First-principles data

| Formula | Symmetry | Case | Functional | Remark | Result |
|---|---|---|---|---|---|
| SbP | - | atomically thin sheet, +3% biaxial strain in its plane | PET-OMat-S (machine-learned potential) | - | strain energy 12.89 meV per atom; average in-plane stress σ_2D (+ tensile, − compressive) 1.325 N/m |
| HgZnS2 | P3m1 | -1.2% biaxial strain in the (0001) plane | PBE+U | - | strain energy 2.290 meV per atom; ⟨σ_∥⟩ (tension positive) -1.190 GPa |
| ordered Zr0.5Hf0.5O2 | No. 115 | +2% biaxial strain in the (001) plane, other dimensions held | PET-MAD-S 1.6 (machine-learned potential) | - | strain energy 16.46 meV per atom; ⟨σ_∥⟩ (tension positive) 11.30 GPa |
| BaHfN2 | No. 160 | -2.4% biaxial strain in the (0001) plane | PET-MAD-S 1.6+D3(BJ) (machine-learned potential) | - | strain energy 14.60 meV per atom; ⟨σ_∥⟩ (tension positive) -5.241 GPa |
| ordered Ta0.5Nb0.5N | No. 12 | -2.4% uniaxial strain along [100], other dimensions held | CHGNet 0.3.0 (machine-learned potential) | - | strain energy 6.042 meV per atom; uniaxial stress (tension positive) -7.558 GPa |
| In4P2AsSb | No. 115 | -1.5% biaxial strain in the (001) plane | PW91 | - | strain energy 3.516 meV per atom; ⟨σ_∥⟩ (tension positive) -1.149 GPa |
| Hf3SnO8 | No. 38 | +3.6% biaxial strain in the (001) plane, other dimensions held | PET-MAD-S 1.6+D3(BJ) (machine-learned potential) | - | strain energy 50.93 meV per atom; ⟨σ_∥⟩ (tension positive) 18.76 GPa |
| ordered AlSe0.5S0.5 | - | atomically thin sheet, -0.75% biaxial strain in its plane | GGA-PBEsol | - | strain energy 1.260 meV per atom; average in-plane stress σ_2D (+ tensile, − compressive) -0.789 N/m |
| InGaNAs | No. 25 | -2% biaxial strain in the (100) plane | GGA-PBEsol | doubtful | strain energy 6.380 meV per atom |
| CuPt-ordered In0.5Ga0.5As | - | -1% biaxial strain in the (0001) plane | MACE-MPA-0 (machine-learned potential) | - | strain energy 1.847 meV per atom; ⟨σ_∥⟩ (tension positive) -1.119 GPa |
| ThOs2B2 | No. 70 | +1.5% biaxial strain in the (010) plane, other dimensions held | SevenNet-l3i5 (machine-learned potential) | - | strain energy 9.816 meV per atom; ⟨σ_∥⟩ (tension positive) 6.613 GPa |
| ZnSnO3 | No. 12 | +3% uniaxial strain along [001] | PW91 | - | strain energy 3.374 meV per atom; uniaxial stress (tension positive) 2.791 GPa |
| ordered Cd0.5Hg0.5Se | No. 156 | -1.2% uniaxial strain along [1-100] | GGA-PBE | - | strain energy 0.513 meV per atom; uniaxial stress (tension positive) -0.441 GPa |
| PbSrTi2O6 | No. 225 | +1% uniaxial strain along [001] | GGA-PBEsol | - | strain energy 0.901 meV per atom; uniaxial stress (tension positive) 2.599 GPa |
| hcp Mg | - | +1.5% biaxial strain in the (10-10) plane | PET-OMAD-S (machine-learned potential) | - | strain energy 2.018 meV per atom; ⟨σ_∥⟩ (tension positive) 0.947 GPa |
| cubic LaAlO3 | Pm-3m | -1% uniaxial strain along [001] | PBEsol+D4 | - | strain energy 1.036 meV per atom; uniaxial stress (tension positive) -3.156 GPa |
| B3N2P | No. 44 | +1.5% shear strain between [001] and [100] | MACE-MPA-0 (machine-learned potential) | - | strain energy 0.774 meV per atom; shear stress τ 2.037 GPa |
| GeSi2O6 | C222 | -1% uniaxial strain along [001] | GGA-PBE | - | strain energy 0.376 meV per atom; uniaxial stress (tension positive) -0.780 GPa |
| diopside (CaMgSi2O6) | No. 15 | +2% biaxial strain in the (001) plane | MACE-MPA-0+D3(BJ) (machine-learned potential) | - | strain energy 6.308 meV per atom; ⟨σ_∥⟩ (tension positive) 4.263 GPa |
| WTeMoO9 | No. 156 | +4.5% shear strain between [0001] and [1-100] | CHGNet 0.3.0 (machine-learned potential) | - | strain energy 16.27 meV per atom; shear stress τ 7.401 GPa |
| NiMoAl10 | No. 149 | -1% biaxial strain in the (0001) plane | PET-MAD-S 1.6 (machine-learned potential) | - | strain energy 2.221 meV per atom; ⟨σ_∥⟩ (tension positive) -2.571 GPa |
| ordered Sn0.125Si0.875 | No. 215 | -0.5% biaxial strain in the (001) plane | GFN1-xTB (tight binding) | - | strain energy 0.432 meV per atom; ⟨σ_∥⟩ (tension positive) -0.608 GPa |
| CdMn2Te3 | P3m1 | -1% uniaxial strain along [0001] | MACE-MPA-0 (machine-learned potential) | - | strain energy 0.269 meV per atom; uniaxial stress (tension positive) -0.319 GPa |
| In2AlAs3 | I-4m2 | -2.4% biaxial strain in the (110) plane | PET-OMat-S (machine-learned potential) | - | strain energy 8.312 meV per atom; ⟨σ_∥⟩ (tension positive) -2.041 GPa |
| Cd2SO | No. 123 | -1% biaxial strain in the (110) plane | r²SCAN | - | strain energy 1.917 meV per atom; ⟨σ_∥⟩ (tension positive) -1.873 GPa |
| HgZn3S3Te | No. 8 | +1.5% uniaxial strain along [001] | Stillinger-Weber (force field) | - | strain energy 1.300 meV per atom; uniaxial stress (tension positive) 1.192 GPa |
| ordered Ge0.3Si0.7 | No. 44 | -1.5% biaxial strain in the (001) plane | PET-OMAD-S (machine-learned potential) | - | strain energy 3.926 meV per atom; ⟨σ_∥⟩ (tension positive) -2.075 GPa |
| ZnI2O6 | No. 4 | -1.5% biaxial strain in the (001) plane | AM05 | doubtful: it relaxed to a cell whose proportions differ from the given one's by over 8% | strain energy 1.537 meV per atom; ⟨σ_∥⟩ (tension positive) -1.172 GPa |
| Na9Ga4 | No. 63 | -4.5% biaxial strain in the (001) plane | GGA-PBEsol | doubtful | strain energy 16.17 meV per atom |
| Hf2TiSnO8 | Immm | -0.75% uniaxial strain along [010] | SevenNet-l3i5 (machine-learned potential) | - | strain energy 0.694 meV per atom; uniaxial stress (tension positive) -2.411 GPa |
| MgPb2S2Se | Immm | -3.6% biaxial strain in the (001) plane, other dimensions held | GGA-PBE | - | strain energy 28.01 meV per atom; ⟨σ_∥⟩ (tension positive) -5.359 GPa |
| YScIn2N4 | P2/m | +0.5% uniaxial strain along [100] | MACE-MPA-0 (machine-learned potential) | - | strain energy 0.177 meV per atom; uniaxial stress (tension positive) 0.871 GPa |